Simulation summary

VCr2CoAs3 [C2/m] | r2SCAN+rVV10 | formation energy: -0.34 eV per atom
ZrCo2Ag [Pmma] | r²SCAN | theoretical band gap: 0.00 eV
full-Heusler Fe2TiSi | derived from r2SCAN and from the RPA on formation and cohesion (on r2SCAN's orbitals) | excess of the RPA's formation energy over the functional's: -0.06 eV per atom
FeCo2Al3 [P4/mmm] | r²SCAN | shear modulus: 116 GPa | Young's modulus: 279 GPa
Sr2FeTaO6 [P2_1/c] | DFT (r2SCAN) | band gap of the r2SCAN run from which G0W0 starts: 1.88 eV
HfWOs2 [Fm-3m] | HSE | theoretical band gap: 0.00 eV
chalcopyrite BeSiAs2 [I-42d] | HSE | theoretical band gap: 1.64 eV
Ga2HfTaN5 [Pmc2_1] | r²SCAN | volume: 12.2 Å³ per atom